Calculated properties

rhombohedral LaAlO3 (space group R-3c), interstitial H next to interstitial H
functional: HSE
μ_spin(q = -2): 0 μB